First-principles data

Q: What does a photovoltaic cell's simulation (drift-diffusion, with HSE06's gap and AMSET on r2SCAN's bands) give for InBi3Se6 (Pm) (light: 638, lifetime: 1, gap: HSE06, bands: semilocal)?
A: The power conversion efficiency under 638 nm laser illumination is 9.4 %, the PV cell open circuit voltage under laser light (λ = 638 nm) is 0.30 V, the Jsc/Pin (638 nm laser) is 511 mA/W and the J–V curve fill factor at a laser wavelength of 638 nm is 62 %.

Q: What does a photovoltaic cell's simulation (drift-diffusion, with HSE06's gap and AMSET on r2SCAN's bands) give for ordered AgI1.5Br0.5 (P-1)?
A: The power conversion efficiency under 638 nm laser illumination is 41.3 %, the J–V curve fill factor at a laser wavelength of 638 nm is 81 %, the Jsc/Pin (638 nm laser) is 507 mA/W and the PV cell open circuit voltage under laser light (λ = 638 nm) is 1.01 V.